Simulation summary

DFT (LDA) gives Ti8Mo2NiPt (I4/mmm) (remark: doubtful: it includes the strain energy of another functional's geometry) a formation energy from the elements of -0.28 eV/atom.
r2SCAN-L gives MgSc$_{2}$In (No. 225) a mean density of states in a window of roughly ±0.2 eV centred on E$_{F}$ of 0.817 states/eV per atom and an average Fermi velocity of 2.545 10⁵ m/s.
DFT (r2SCAN) predicts that In$_{2}$AlP$_{3}$ (No. 164) (-2% biaxial strain parallel to (0001)) has a c-axis resistivity–mean free path product of 14.48 10⁻¹⁶ Ω m², an E$_{strain}$ of 7.866 meV per atom and a ⟨σ$_{∥}$⟩ (tension positive) of -3.381 GPa.
DFT-PBEsol predicts that WPt$_{2}$ (No. 139) (at the lattice parameters of TaPt$_{2}$) has a lowest zone-centre optic mode frequency (negative when imaginary) of 56.26 1/cm.
hybrid DFT (HSE06) gives Bi2AsN (P4/mmm) a theoretical E$_{g}$ of 0.00 eV.
DFT-PBEsol gives RbSc$_{2}$Cl$_{7}$ (No. 65) a volume of 25.7 Å^3/atom.
DFT-PBEsol gives BaNa$_{2}$La (No. 123) a formation energy from the elements of 0.22 eV/atom.
DFT-PBEsol gives ZrPd5As (P4/mmm) a compression modulus of 177 GPa.